WGe2 (space group Pnma), dilute Ga solute by r2SCAN meta-GGA (remark: it replaces Ge; with a chemical potential of 0.0 eV for the replaced atom) → solution enthalpy referenced to the pure solute element -0.06 eV
orthorhombic Zr3CuO (space group Cmcm, No. 63), silver dissolved at low concentration by r2SCAN meta-GGA (remark: it replaces Cu; with a chemical potential of -0.34 eV for the replaced atom) → solution enthalpy referenced to the pure solute element 0.24 eV
B2 ruthenium monosilicide, nickel dissolved at low concentration by r2SCAN meta-GGA (remark: it replaces Si; with a chemical potential of -1.3 eV for the replaced atom) → solution enthalpy referenced to the pure solute element -0.53 eV
cubic ZrNi2Zn20 (space group Fd-3m, No. 227), sulfur dissolved at low concentration by r2SCAN meta-GGA (remark: it replaces Zn; with a chemical potential of -0.14 eV for the replaced atom) → solution enthalpy referenced to the pure solute element 0.21 eV
hcp aluminum, antimony dissolved at low concentration by r2SCAN meta-GGA (remark: it replaces Al) → solution enthalpy referenced to the pure solute element 1.26 eV, ΔV 12.4 Å³ per solute atom, strongest solute–vacancy binding energy among neighboring sites 0.31 eV
hexagonal DyNi2Ga3 (space group P6/mmm, No. 191), aluminum dissolved at low concentration by r2SCAN meta-GGA (remark: it replaces Ga; with a chemical potential of -0.51 eV for the replaced atom) → solution enthalpy referenced to the pure solute element -0.75 eV
monoclinic molybdenum ditelluride (space group P21/m, No. 11), chromium dissolved at low concentration by r2SCAN+rVV10 (remark: it replaces Mo; with a chemical potential of -0.87 eV for the replaced atom) → solution enthalpy referenced to the pure solute element -0.39 eV
orthorhombic YbPdIn2 (space group Cmcm, No. 63), copper dissolved at low concentration by r2SCAN meta-GGA (remark: it replaces Pd; with a chemical potential of -1.17 eV for the replaced atom) → solution enthalpy referenced to the pure solute element 0.06 eV
Fe2Al3Si3 (space group P21/c), dilute Ga solute by r2SCAN meta-GGA (remark: it replaces Si; with a chemical potential of 0.0 eV for the replaced atom) → solution enthalpy referenced to the pure solute element 0.26 eV
hexagonal tungsten carbide (space group P-6m2, No. 187), dilute tungsten-site yttrium (Y(W)) by r2SCAN meta-GGA (remark: with a chemical potential of -0.35 eV for the replaced atom) → solution enthalpy referenced to the pure solute element 3.71 eV
Pt2Te3 (space group R-3m), dilute Si solute by r2SCAN+rVV10 (remark: it replaces Te; with a chemical potential of -0.52 eV for the replaced atom) → solution enthalpy referenced to the pure solute element -0.25 eV
D022 titanium trialuminide, germanium dissolved at low concentration by r2SCAN meta-GGA (remark: it replaces Al; with a chemical potential of -0.31 eV for the replaced atom) → solution enthalpy referenced to the pure solute element -0.35 eV